DFT results

Task: estimate the r2SCAN meta-GGA result for Cu<sub>3</sub>ZnO<sub>4</sub> in No. 223.
Answer: electronic density of states near the Fermi level (within about 0.4 eV) 0.389 states/eV per atom

Q: What does DFT (PBEsol) give for NiRb<sub>3</sub>O<sub>2</sub> in No. 136?
A: The electronic density of states near the Fermi level (within about 0.4 eV) is 0.469 states/eV per atom, the spin polarisation near the Fermi level is -98.03 % and the largest atomic spin magnetic moment is 0.752 μB.

Q: What does HSE06 hybrid DFT give for ErTi3N4 in #194?
A: The electronic density of states near the Fermi level (within about 0.4 eV) is 0.426 states/eV per atom, the spin polarisation near the Fermi level is -37.13 % and the largest atomic spin magnetic moment is 2.533 μB.

Q: What does PBEsol+SOC give for Ga<sub>2</sub>ZnCo<sub>9</sub> in No. 123 ((001)-plane biaxial strain: -4.5%)?
A: The electronic density of states near the Fermi level (within about 0.4 eV) is 1.411 states/eV per atom, the largest atomic spin magnetic moment is 1.535 μB and the maximum absolute site-resolved orbital moment m<sub>orb</sub> is 0.098 μB.

Task: estimate the DFT-LDA result for Ag<sub>7</sub>Mo in No. 139 (remark: not the ground state).
Answer: electronic density of states near the Fermi level (within about 0.4 eV) 0.673 states/eV per atom and largest atomic spin magnetic moment 2.313 μB

Task: estimate the DFT (PBEsol) result for Ni<sub>2</sub>Mn in No. 12 (+2.25% uniaxial deformation along [010]).
Answer: electronic density of states near the Fermi level (within about 0.4 eV) 1.167 states/eV per atom, largest atomic spin magnetic moment 2.785 μB, strain energy per atom 3.177 meV atom⁻¹ and longitudinal stress in uniaxial tension (+) or compression (−) 4.245 GPa

Q: What does HSE06 hybrid DFT give for AlGa3Sn4Se4 in Pm?
A: The electronic density of states near the Fermi level (within about 0.4 eV) is 0.175 states/eV per atom.

Task: estimate the optPBE-vdW result for Sn<sub>2</sub>FeBa<sub>3</sub>O<sub>9</sub> in No. 164 (-0.8% uniaxial deformation along [11-20]).
Answer: electronic density of states near the Fermi level (within about 0.4 eV) 0.147 states/eV per atom, spin polarisation near the Fermi level 29.30 %, largest atomic spin magnetic moment 3.192 μB, strain energy per atom 0.520 meV atom⁻¹ and longitudinal stress in uniaxial tension (+) or compression (−) -1.246 GPa

Task: estimate the BEEF-vdW result for MoV<sub>2</sub>Se<sub>6</sub> in No. 1 (ordered P1 structure).
Answer: electronic density of states near the Fermi level (within about 0.4 eV) 0.488 states/eV per atom

Task: estimate the optPBE-vdW result for Ti<sub>6</sub>C<sub>3</sub>N<sub>2</sub> in No. 12 ((010)-plane biaxial strain: -3%).
Answer: electronic density of states near the Fermi level (within about 0.4 eV) 0.356 states/eV per atom, strain energy per atom 30.90 meV atom⁻¹ and average in-plane stress (σ<sub>xx</sub> + σ<sub>yy</sub>)/2 (tensile > 0) -15.55 GPa

Q: What does HSE06 hybrid DFT give for In4SeS in R-3m (at 2 GPa)?
A: The electronic density of states near the Fermi level (within about 0.4 eV) is 0.300 states/eV per atom.

Q: What does r2SCAN meta-GGA give for UAsSb in No. 129?
A: The electronic density of states near the Fermi level (within about 0.4 eV) is 0.838 states/eV per atom and the largest atomic spin magnetic moment is 2.016 μB.

Task: estimate the DFT (PBEsol) result for SnGe<sub>3</sub>Si<sub>10</sub> in No. 160.
Answer: electronic density of states near the Fermi level (within about 0.4 eV) 0.101 states/eV per atom

Q: What does DFT (PBEsol) give for V8CrMo3 in C2/m (+0.5% biaxial strain in the (100) plane)?
A: The electronic density of states near the Fermi level (within about 0.4 eV) is 1.162 states/eV per atom, the strain energy per atom is 0.744 meV atom⁻¹ and the average in-plane stress (σ<sub>xx</sub> + σ<sub>yy</sub>)/2 (tensile > 0) is 1.400 GPa.

Task: estimate the r2SCAN+SOC result for In<sub>8</sub>IrCu<sub>3</sub> in No. 221 (remark: doubtful).
Answer: electronic density of states near the Fermi level (within about 0.4 eV) 0.404 states/eV per atom

Task: estimate the DFT-LDA result for Fe<sub>2</sub>Au<sub>2</sub>Sr<sub>3</sub>O<sub>5</sub>Se<sub>2</sub> in No. 139.
Answer: electronic density of states near the Fermi level (within about 0.4 eV) 0.347 states/eV per atom, spin polarisation near the Fermi level -30.43 % and largest atomic spin magnetic moment 2.988 μB

Task: estimate the DFT (PBEsol) result for Sn<sub>4</sub>Ni<sub>5</sub>Cu<sub>3</sub>Zr<sub>4</sub> in No. 215 (with the lattice vectors of Zr<sub>4</sub>Ni<sub>5</sub>Ag<sub>3</sub>Sn<sub>4</sub>).
Answer: electronic density of states near the Fermi level (within about 0.4 eV) 0.382 states/eV per atom

Task: estimate the r2SCAN meta-GGA result for hexagonal Laves phase Co<sub>3</sub>Mn<sub>2</sub>Ge (under biaxial strain of -1.5% in the (11-20) plane, other dimensions fixed).
Answer: electronic density of states near the Fermi level (within about 0.4 eV) 0.596 states/eV per atom, spin polarisation near the Fermi level -45.85 %, largest atomic spin magnetic moment 3.830 μB, strain energy per atom 6.431 meV atom⁻¹ and average in-plane stress (σ<sub>xx</sub> + σ<sub>yy</sub>)/2 (tensile > 0) -5.377 GPa

Task: estimate the DFT (PBEsol) result for Sn<sub>4</sub>In<sub>4</sub>SbP<sub>3</sub> in No. 215 (remark: doubtful).
Answer: electronic density of states near the Fermi level (within about 0.4 eV) 0.370 states/eV per atom

Q: What does DFT-LDA give for Zn<sub>2</sub>Rh<sub>4</sub>HfMg in No. 123 (P4/mmm ordered phase, 100% dissimilar pairs)?
A: The electronic density of states near the Fermi level (within about 0.4 eV) is 0.403 states/eV per atom.

Q: What does HSE06+D3(BJ) give for W<sub>3</sub>NbSSe<sub>7</sub> in No. 156 (pressurized to 1.5 GPa)?
A: The electronic density of states near the Fermi level (within about 0.4 eV) is 0.173 states/eV per atom.

Task: estimate the r2SCAN meta-GGA result for V<sub>2</sub>CrCN<sub>2</sub> in No. 69 ((001)-plane biaxial strain: -1%) (remark: doubtful).
Answer: electronic density of states near the Fermi level (within about 0.4 eV) 0.528 states/eV per atom, largest atomic spin magnetic moment 1.908 μB, strain energy per atom 3.122 meV atom⁻¹ and average in-plane stress (σ<sub>xx</sub> + σ<sub>yy</sub>)/2 (tensile > 0) -5.874 GPa

Task: estimate the DFT (PBEsol) result for VTa<sub>2</sub>HfO<sub>8</sub> in No. 21 (pressurized to 12 GPa).
Answer: electronic density of states near the Fermi level (within about 0.4 eV) 0.256 states/eV per atom, spin polarisation near the Fermi level 52.28 % and largest atomic spin magnetic moment 1.968 μB

Task: estimate the v2-sregTM result for Cu<sub>2</sub>SiSe<sub>3</sub> in No. 8.
Answer: electronic density of states near the Fermi level (within about 0.4 eV) 0.132 states/eV per atom